Si(111) terminated with one Cl per outermost Si atom, etch step H(g) → H (on the site's own Si), with the surface's Si-Si (the named bond) parted (the first reaction of H• near the Si-Si back bond of (*Si)2SiCl2; once the site has reacted with 1 Cl2), 1.15 nm² surface cell; r²SCAN+rVV10 (remark: this method missed its lab check on barriers; an adsorbed atom starts beneath the surface; another bond may react more easily; includes the strain of a crowded layer; semilocal DFT tends to lower or remove radicals' barriers; the path was followed in a higher electronic state); E(TS) − E(adsorbed state): 0.12 eV; ETS relative to the separated reactants: 0.06 eV; Ea,overall (largest rise from any state to a later one): 0.12 eV
SiO₂(101) (α-cristobalite, 4.9 surface Cl/nm²), reaction Cl* + aniline → NHPh* + HCl, 1.63 nm² supercell; ωB97M-V//r²SCAN+rVV10 (remark: r2SCAN+rVV10 missed its lab check on barriers); surface reaction barrier starting from the adsorbed state: 1.05 eV; apparent activation energy relative to the separated reactants: 0.58 eV